{"formula": "SiF4", "sg": "I-43m", "case": "at 6 GPa", "xc": "r²SCAN+D3(BJ)", "calculated band gap [eV]": 9.01}
{"formula": "L12-ordered Pt3Co", "case": "sheared by +3.6% between the [110] and [001] axes", "xc": "HSE12s", "remark": "without LO-TO splitting", "highest-frequency Γ mode without LO–TO splitting [cm^-1]": 209}